Formula & System & Functional & Remark & Thermodynamic energy threshold E_thr at 0 K [eV] \\
\hline
CCl2⁻ + O dissociation channel of electron attachment to an isolated COCl2 molecule & - & B2GP-PLYP-D3(BJ)//ωB97X-D3(BJ) & not checked against measurements & 5.56 \\
CrO(NH2)2⁻ + O dissociation channel of electron attachment to an isolated CrO2(NH2)2 molecule & - & PBE0-D3(BJ)//ωB97X-D3(BJ) & not checked against measurements; the double hybrid and the other functionals disagree; a structure keeps a stray imaginary mode & 3.12 \\
gas-phase dissociative electron attachment e⁻ + SeH(NHMe) → SeH⁻ + NHMe & - & ωB97M-V//ωB97X-D3(BJ) & not checked against measurements & 0.08 \\
e + BFI → F + BI+ + 2e (dissociative ionization, gas phase) & - & r2SCAN-D4//ωB97X-D3(BJ) & not checked against measurements & 14.89 \\
gas-phase dissociative electron attachment e⁻ + InHEt2 → InHEt⁻ + C2H5 & - & PBE0-D3(BJ)//ωB97X-D3(BJ) & not checked against measurements & 1.11 \\
the gas-phase ion-pair formation e⁻ + GeMe3(dmae) → GeMe2(dmae)⁺ + CH3⁻ + e⁻ & dmae: 2-dimethylaminoethoxo & PBE0-D3(BJ)//ωB97X-D3(BJ) & not checked against measurements & 7.77 \\
reaction PH(OH)(g) + e⁻ → PH(g) + OH⁺(g) + 2e⁻ & - & B2GP-PLYP-D3(BJ)//ωB97X-D3(BJ) & not checked against measurements & 16.67 \\
the gas-phase dissociative ionization e⁻ + GeCl2Br2 → GeClBr2 + Cl⁺ + 2 e⁻ & - & CCSD(T)//ωB97X-D3(BJ) & not checked against measurements & 16.63 \\
the gas-phase dissociative ionization e⁻ + S2Cl2 → SSCl⁺ + Cl + 2 e⁻ & parent molecule: disulfur dichloride & r2SCAN-D4//ωB97X-D3(BJ) & not checked against measurements & 11.28 \\
the gas-phase dissociative ionization e⁻ + WF5(NEtMe) → WF4(NEtMe)⁺ + F + 2 e⁻ & - & ωB97M-V//ωB97X-D3(BJ) & not checked against measurements & 12.16 \\
Br⁻ formation from gas-phase YBr by electron attachment with loss of atomic Y & - & r2SCAN-D4//ωB97X-D3(BJ) & not checked against measurements; an atom's spin-orbit lowering may be too small & 0.99 \\
Br⁺ fragment ion production via e⁻ + PdOBr → PdO + Br⁺ + 2e⁻ in the gas phase & - & r2SCAN-D4//ωB97X-D3(BJ) & not checked against measurements & 14.86 \\
electron-induced dipolar dissociation of gaseous InI2 into I⁻ and InI⁺ & - & CCSD(T)//ωB97X-D3(BJ) & not checked against measurements & 6.73 \\
formation of the loosely bound complex BCl2(NH3)⁻ and a free Cl atom by DEA to BCl3(NH3) in the gas phase & - & B2GP-PLYP-D3(BJ)//ωB97X-D3(BJ) & not checked against measurements & 4.53 \\
gas-phase dissociative ionization e⁻ + Hf(NH2)(NMe2)2 → Hf(NMe2)2 + NH2⁺ + 2 e⁻ & - & PBE0-D3(BJ)//ωB97X-D3(BJ) & not checked against measurements & 15.42 \\
the gas-phase dissociative ionization e⁻ + CF2Cl2 → CFCl2 + F⁺ + 2 e⁻ & - & CCSD(T)//ωB97X-D3(BJ) & - & 22.23 \\